Simulation summary

Task: estimate the ωB97X-D3(BJ) result for the reactant complex of the gas-phase protolysis NbI5 + HN(CH3)2 → Nb(N(CH3)2)I4 + HI (singlet).
Answer: Nb-I distance (bond that the reaction breaks) 2.69 Å, Nb-I Mayer bond order (bond that the reaction breaks) 1.19, H-N distance (bond that the reaction breaks) 1.02 Å, H-N Mayer bond order (bond that the reaction breaks) 0.93, Nb-N distance (bond that the reaction forms) 2.44 Å and Nb-N Mayer bond order (bond that the reaction forms) 0.37

Q: What does ωB97X-D3(BJ) give for the gas-phase protolysis NbF3I2 + HI → NbF2I3 + HF?
A: The Nb-I distance (new bond in the first product) is 2.60 Å, the Nb-I Mayer bond order (new bond in the first product) is 1.20, the Hirshfeld charge on the Nb in the first product is 0.66 e, the H-F distance (new bond in the second product) is 0.93 Å and the H-F Mayer bond order (new bond in the second product) is 0.97.

Q: What does ωB97X-D3(BJ) give for the gas-phase protolysis NbH3Cp2 + HI → NbH2Cp2I + H2?
A: The Nb-I distance (new bond in the first product) is 2.84 Å, the Nb-I Mayer bond order (new bond in the first product) is 0.96, the Hirshfeld charge on the Nb in the first product is 0.46 e, the H-H distance (new bond in the second product) is 0.76 Å and the H-H Mayer bond order (new bond in the second product) is 1.00.